substrate-free Hf0.5Zr0.5O2 film 3 cation layers thick, cut parallel to the (111) plane of the monoclinic P21/c crystal, layer-by-layer Hf/Zr alternation, 4 O per surface exchanged for F (2 F per O) in a 49 Å² cell by r²SCAN+rVV10 (remark: the same calculation in HSE06 missed its lab check; the k-mesh can miss a band edge) => ionization energy from the bulk VBM averaged over both surfaces 9.93 eV
substrate-free HfO2 film 8 cation layers thick, cut parallel to the (-101) plane of the monoclinic P21/c crystal, 1 O_ads (peroxide)/35 Å² on each face by HSE06 on r²SCAN+rVV10 geometries (remark: this method missed its lab check; the k-mesh can miss a band edge) => ionization energy from the bulk VBM averaged over both surfaces 9.18 eV